- hexagonal diamond Si (P63/mmc), +3% biaxial strain in the (10-10) plane: LDA (remark: doubtful: the gap is so narrow that the bands may be crossed or inverted) calculated minimum direct band gap 0.782 eV [measured: unstrained Si (Fd-3m): smallest direct gap 3.3 eV (approximate direct optical transition threshold)]
- GaBP2 (#115), +3% biaxial strain in the (001) plane: HSE06@PBE calculated minimum direct band gap 1.407 eV